DFT results

the reaction Ru(Me-amd)2(CO)2* + H* → Ru(Me-amd)(CO)2* + HMe-amd* on Ru(0001) precovered with 5.0 H per nm², 1.59 nm² cell, HMe-amd: N,N'-dimethylacetamidine, Me-amd: N,N'-dimethylacetamidinate by r2SCAN+rVV10//rev-vdW-DF2 (remark: the same calculation in rev-vdW-DF2 missed its lab check on clean surfaces' barriers; the saddle has no imaginary mode on a rigid slab; the search may have missed a lower arrangement of the layer; the clean surface's value is doubtful; the barrier may be too low, as DFT didn't follow the whole path; DFT didn't follow the whole path; the clean surface's cell may differ in width) -> energy of the transition state less that on the clean surface, both relative to the gas 0.00 eV
MoF6* dissociation to MoF5* + F* on NH/Mo(110) with 5.3 NH species/nm², 1.12 nm² cell by rev-vdW-DF2 (remark: this method missed its lab check on clean surfaces' barriers; the layer rearranges into a higher form than its reference, and a lower one may exist; DFT didn't follow the whole path; the saddle is mainly another motion than the bond's breaking; the clean surface's value is doubtful) -> energy of the transition state less that on the clean surface, both relative to the gas -0.59 eV